formula; space group; theory; density of states within about 0.4 eV of the Fermi level [states/eV per atom]; spin polarisation near the Fermi level [%]; largest spin moment on one atom [μB]
NiFe2Nb3; No. 139; HSE06; 0.625; 20.94; 2.732